Computed values

When PtF6 adsorbed on Si-terminated PtSi(011) (axes b < a < c) precovered with 5.7 Cl per nm² (1.58 nm² cell) is calculated with rev-vdW-DF2 (remark: the surface itself rearranges; the layer rearranges into a higher form than its reference, and a lower one may exist; an adsorbed state may be short-lived), the d_min(F–Si), adsorbate F to surface Si is 1.68 Å and the maximum Pt-F bond length within the adsorbate is 2.16 Å.